Computed values

[HSE06@PBE] WSSe, isolated sheet (remark: doubtful): ionization potential = 5.2 eV
[revTPSS] Zr2TaP3 [I4/mmm] (remark: doubtful: it includes the strain energy of another functional's geometry): heat of formation = -1.1 eV/atom
[r2SCAN] CsCl-type AuCs [Pm-3m], under an applied pressure of 1 GPa: directionally averaged hole effective mass (harmonic mean) = 0.174 m₀
[LAK] B2PN, isolated sheet, +1.6% uniaxial strain along the shortest lattice vector: directionally averaged hole effective mass (harmonic mean) = 0.306 m₀